Calculations on CaMgAg (Pnma, #62) with DFT-PBE yield a shear modulus of 17 GPa and a Young's modulus of 44 GPa.
Calculations on Co2Fe2As3S5 (P1, #1) with DFT-r2SCAN yield a shear modulus of 114.9 GPa and a Young's modulus of 270 GPa.
Calculations on SrAlSn (P6_3/mmc, #194) with DFT-r2SCAN yield a shear modulus of 31 GPa and a Young's modulus of 75 GPa.
With r²SCAN+U, we obtain for FeRuO4 (Cmmm) a shear modulus of 91 GPa and a Young's modulus of 238 GPa.
With DFT-PBE, we obtain for LuS2 (P21/c) a shear modulus of 46 GPa and a Young's modulus of 117 GPa.
Calculations on Ba2AuN (P6_3/mmc, #194) with r²SCAN+rVV10 yield a shear modulus of 18 GPa and a Young's modulus of 48 GPa.
With r²SCAN+rVV10, we obtain for RbK3Pd2C4 (Pm) a shear modulus of 16 GPa and a Young's modulus of 42 GPa.
Calculations on MgRh6As4 (P-6m2) with DFT-PBE yield a shear modulus of 51 GPa and a Young's modulus of 140 GPa.